DFT results

DFT-PBEsol run on Fe2Pt5Zn [I4/mmm], ferromagnetically ordered finished: mean atomic volume = 14.0 Å³ per atom
DFT-r2SCAN run on TiIrRhAl [I-4m2] finished: mean atomic volume = 14.1 Å³ per atom
DFT-HSE06 run on BaVF6 [R-3m] finished: mean atomic volume = 14.3 Å³ per atom
DFT-r2SCAN run on K2TaNbO6 [P4/mmm] finished: mean atomic volume = 12.7 Å³ per atom